DFT results

Crystal	Symmetry	System	Functional	Remark	Result
silver	Fm-3m	-	LDA	-	mean density of states in a window of roughly ±0.2 eV centred on EF 0.251 states/eV per atom; mean carrier speed at the Fermi energy 14.70 10⁵ m/s
W-Al compound WAl₄	P1	Si replacing Al (SiAl) (site 7 of 7), 1 in 24	GGA-PBE	-	a 5.231 Å; unit cell dimension b 5.265 Å; unit-cell edge length c 9.296 Å; mean distance between the dopant and its 11 nearest neighbours 2.775 Å; relative change in mean atomic volume -0.519 %
cobalt nickel silicide (Co₂NiSi₆)	I4/mmm	(101) surface plane, 7.4 Å film	GGA-PBEsol	doubtful: it includes the strain energy of another functional's geometry	surface energy per unit area 1.95 J/m^2
Bi₂Sb₂Se₃Te₃	-	I replacing Te (ITe) (site 2 of 3) in a sheet, 1 in 6	GGA-PBE	doubtful	WF 4.54 eV
yttrium lutetium aluminum oxide (YLuAl₂O₆)	R3	-	GGA-PBEsol	-	isotropic shear modulus μ (Hill approximation) 83.07 GPa; VRH-averaged elastic modulus E 216.8 GPa; C11 332.1 GPa; C12 153.7 GPa; C13 121.6 GPa; C33 241.8 GPa
Sn₃GeF₈	C2	-	GGA-PBEsol	-	electron band mass 0.72 m_e
Zr-Pt-Ni compound Zr₂PtNi	Amm2	-	PET-OMat-S (machine-learned potential)	-	bulk modulus B0 150 GPa
Li₄SiCPN₃	Amm2	-	r²SCAN	doubtful: it includes the strain energy of another functional's geometry	formation enthalpy -0.44 eV/atom
Pb₄SeSTe₂	P2/m	-	GGA-PBEsol	-	computed band gap Eg 0.38 eV
In2PSb	P3m1	(11-20) surface, 4.4 Å film	GGA-PBEsol	-	computed band gap Eg 1.56 eV
magnesium cadmium zinc sulfide (MgCdZn₃S₅)	R3m	-	LDA	-	frequency of the lowest Γ-point optical mode (negative values denote imaginary frequencies) 36.40 1/cm
Li2CdPb	Fm-3m	Mg substituting for Cd, 1 in 8	GGA-PBEsol	doubtful	substitution energy E_sub 0.03 eV
RuIr3O8	C2/m	-	MACE-MPA-0 (machine-learned potential)	-	bulk modulus B0 255 GPa
C54 titanium digermanide	Fddd	(001) surface plane, 11.0 Å film	GGA-PBE	-	mean density of states in a window of roughly ±0.2 eV centred on EF 0.761 states/eV per atom
Mn₃Fe₃SbP₂	P-6	-	r²SCAN	-	cell volume per atom 12.7 Å³ per atom
cadmium mercury telluride (CdHgTe₂)	R3m	(11-20) surface plane, 4.6 Å film	GGA-PBEsol	-	surface energy per unit area 0.19 J/m^2